Formula & Space group & Method & Volume [Å³ per atom] \\
\hline
ZrTe₂ & No. 164 & PBE+D3(BJ) & 28.4 \\